Calculated properties

Crystal; Case; Functional; Remark; Result
amorphous Al2O3 film surface with an areal OH density of 7.2/nm²; "Mo(CO)6 adsorbed on a full inhibitor layer of butylamine (bound by BuNH2 + OH* → C4H10N* + H2O; 3.6 per nm²), less one molecule per cell,, 1.11 nm² cell, gas at 10 Pa"; transition-state theory on ωB97M-V//r2SCAN+rVV10; "not checked against measurements; one patch of a glass that a learned potential made; the slab has a lower form; with estimated vibrations"; log10 of the equilibrium fractional coverage by the intact molecule, ignoring reactions (250 °C) -6.3
bare TiN(100); "bis(ethylcyclopentadienyl)ruthenium adsorbed on a full inhibitor layer of 1-hexyne (bound by BuCCH → C6H9* + ½ H2; 5.6 per nm²), 1.78 nm² cell, gas at 10 Pa"; transition-state theory on optB88-vdW//r2SCAN+rVV10; "not checked against measurements; with estimated vibrations"; log10 of the equilibrium fractional coverage by the intact molecule, ignoring reactions (250 °C) -8.3
bare amorphous HfO2; aniline adsorbed, 1.19 nm² cell, gas at 10 Pa; transition-state theory on r2SCAN+rVV10; one patch of a glass that a learned potential made; log10 of the equilibrium fractional coverage by the intact molecule, ignoring reactions (250 °C) 0.0
amorphous SiO2 film surface with an areal OH density of 4.1/nm²; "bis(tert-butylimido)bis(dimethylamido)molybdenum adsorbed on a full inhibitor layer of (dimethylamino)trimethylsilane (bound by SiMe3(NMe2) + H* → SiC3H9* + C2H7N; 2.8 per nm²), 1.45 nm² cell, gas at 10 Pa"; transition-state theory on optB88-vdW//r2SCAN+rVV10; "not checked against measurements; one patch of a glass that a learned potential made; the slab has a lower form; with estimated vibrations"; log10 of the equilibrium fractional coverage by the intact molecule, ignoring reactions (250 °C) -7.0
amorphous MoO3 with an OH density of 4.1 nm⁻², as a model of native Mo oxide; H2 adsorbed, 1.46 nm² cell, gas at 10 Pa; transition-state theory on optB88-vdW//r2SCAN+rVV10; "not checked against measurements; one patch of a glass that a learned potential made"; log10 of the equilibrium fractional coverage by the intact molecule, ignoring reactions (250 °C) -7.7
Cu (111), bare; "tetrakis(dimethylamido)hafnium adsorbed on a full inhibitor layer of benzotriazole (bound by benzotriazole → C6H4N3* + ½ H2; 4.7 per nm²), less one molecule per cell,, 1.48 nm² cell, gas at 10 Pa"; transition-state theory on r2SCAN+rVV10; "not checked against measurements; with estimated vibrations"; log10 of the equilibrium fractional coverage by the intact molecule, ignoring reactions (250 °C) -9.8
Ru (0001), bare; "tricarbonyl(trimethylenemethane)ruthenium adsorbed on a full inhibitor layer of 2,2,6,6-tetramethyl-3,5-heptanedione (enol) (bound by Hthd → C11H19O2* + ½ H2; 1.9 per nm²), less one molecule per cell,, 1.57 nm² cell, gas at 10 Pa"; transition-state theory on optB88-vdW//r2SCAN+rVV10; "not checked against measurements; with estimated vibrations"; log10 of the equilibrium fractional coverage by the intact molecule, ignoring reactions (250 °C) -2.3
W (110), bare; N,N-dimethylaniline adsorbed, 1.13 nm² cell, gas at 10 Pa; transition-state theory on rev-vdW-DF2//r2SCAN+rVV10; this method missed its lab check on desorption; log10 of the equilibrium fractional coverage by the intact molecule, ignoring reactions (250 °C) 0.0
a-Si3N4 with 4.3 NH2/nm² and 4.3 NH/nm²; "TiCl4 adsorbed on a full inhibitor layer of acetylacetone (enol) (bound by Hacac + NH2* → C5H7O2* + NH3; 3.4 per nm²), less one molecule per cell,, 1.16 nm² cell, gas at 10 Pa"; transition-state theory on optB88-vdW//r2SCAN+rVV10; "not checked against measurements; one patch of a glass that a learned potential made; the slab has a lower form; with estimated vibrations"; log10 of the equilibrium fractional coverage by the intact molecule, ignoring reactions (250 °C) -3.4
Si(100)-(2×1), with one Cl on each dimer atom; SnCl4 adsorbed, 1.18 nm² cell, gas at 10 Pa; transition-state theory on ωB97M-V//r2SCAN+rVV10; not checked against measurements; log10 of the equilibrium fractional coverage by the intact molecule, ignoring reactions (250 °C) -9.4
disordered RuO2 on Ru(0001) with an OH density of 3.8 nm⁻² (ruthenium native-oxide model); "tricarbonyl(trimethylenemethane)ruthenium adsorbed on a full inhibitor layer of (dimethylamino)trimethylsilane (bound by SiMe3(NMe2) + H* → SiC3H9* + C2H7N; 2.5 per nm²), 1.57 nm² cell, gas at 10 Pa"; transition-state theory on optB88-vdW//r2SCAN+rVV10; "not checked against measurements; its electronic state is in doubt; one patch of a glass that a learned potential made; with estimated vibrations"; log10 of the equilibrium fractional coverage by the intact molecule, ignoring reactions (250 °C) -8.0
amorphous WO3 with 4.1 OH per nm² (a model of tungsten's native oxide); "MoCl5 adsorbed on a full inhibitor layer of (dimethylamino)trimethylsilane (bound by SiMe3(NMe2) + H* → SiC3H9* + C2H7N; 2.7 per nm²), less one molecule per cell,, 1.46 nm² cell, gas at 10 Pa"; transition-state theory on optB88-vdW//r2SCAN+rVV10; "not checked against measurements; one patch of a glass that a learned potential made; with estimated vibrations"; log10 of the equilibrium fractional coverage by the intact molecule, ignoring reactions (400 °C) -6.5
amorphous Ta2O5 with 4.7 OH per nm²; "HfCl4 adsorbed on a full inhibitor layer of trimethoxy(propyl)silane (bound by Si(nPr)(OMe)3 + H* → SiC5H13O2* + CH4O; 1.6 per nm²), less one molecule per cell,, 1.27 nm² cell, gas at 10 Pa"; transition-state theory on optB88-vdW//r2SCAN+rVV10; "not checked against measurements; one patch of a glass that a learned potential made; the slab has a lower form; with estimated vibrations"; log10 of the equilibrium fractional coverage by the intact molecule, ignoring reactions (250 °C) 0.0
unpassivated (010)-oriented NiSi (Pnma axes, with b the smallest lattice constant); "HfCl4 adsorbed on a full inhibitor layer of butanethiol (bound by BuSH → C4H9S* + H*; 4.4 per nm²), less one molecule per cell,, 1.13 nm² cell, gas at 10 Pa"; transition-state theory on optB88-vdW//r2SCAN+rVV10; "not checked against measurements; the reference layer relaxed to a lower form; the slab has a lower form; with estimated vibrations"; log10 of the equilibrium fractional coverage by the intact molecule, ignoring reactions (250 °C) -1.5
bare Mo(110); "dicarbonyl(methylcyclopentadienyl)(nitrosyl)molybdenum adsorbed on a full inhibitor layer of acetylacetone (enol) (bound by Hacac → C5H7O2* + ½ H2; 3.3 per nm²), 1.54 nm² cell, gas at 10 Pa"; transition-state theory on rev-vdW-DF2//r2SCAN+rVV10; "not checked against measurements; with estimated vibrations"; log10 of the equilibrium fractional coverage by the intact molecule, ignoring reactions (250 °C) -9.6
Co (0001), bare; butanal adsorbed, 0.84 nm² cell, gas at 10 Pa; transition-state theory on r2SCAN+rVV10; -; log10 of the equilibrium fractional coverage by the intact molecule, ignoring reactions (250 °C) -1.5
hydroxylated monoclinic ZrO2(-111), with 4.5 bridging OH per nm²; (1-ethyl-1,4-cyclohexadiene)(ethylbenzene)ruthenium adsorbed, 1.33 nm² cell, gas at 10 Pa; transition-state theory on r2SCAN+rVV10; not checked against measurements; log10 of the equilibrium fractional coverage by the intact molecule, ignoring reactions (250 °C) -4.3
wurtzite-structure (B4) CoO(0001) with 5.7 bridging OH per nm², standing in for the native oxide of cobalt; MoF6 adsorbed, 1.40 nm² cell, gas at 10 Pa; transition-state theory on HSE06-D3(BJ)//r2SCAN+rVV10; "not checked against measurements; includes a rearrangement of the surface"; log10 of the equilibrium fractional coverage by the intact molecule, ignoring reactions (250 °C) 0.0
amorphous TiO2 film surface with an areal OH density of 4.1/nm²; bis(dimethylamino)dimethylsilane adsorbed, 1.46 nm² cell, gas at 10 Pa; transition-state theory on ωB97M-V//r2SCAN+rVV10; "not checked against measurements; one patch of a glass that a learned potential made"; log10 of the equilibrium fractional coverage by the intact molecule, ignoring reactions (250 °C) -4.7
clean p(2×2)-reconstructed Si0.5Ge0.5(100) surface with asymmetric dimers; GeH4 adsorbed, 1.22 nm² cell, gas at 10 Pa; transition-state theory on rev-vdW-DF2//r2SCAN+rVV10; "not checked against measurements; one random arrangement of the alloy"; log10 of the equilibrium fractional coverage by the intact molecule, ignoring reactions (250 °C) -7.6
bare Pt(111); "tetrakis(dimethylamido)hafnium adsorbed on a full inhibitor layer of (dimethylamino)trimethylsilane (bound by SiMe3(NMe2) → SiC5H14N* + ½ H2; 1.8 per nm²), 1.67 nm² cell, gas at 10 Pa"; transition-state theory on rev-vdW-DF2//r2SCAN+rVV10; "not checked against measurements; with estimated vibrations"; log10 of the equilibrium fractional coverage by the intact molecule, ignoring reactions (250 °C) -10.1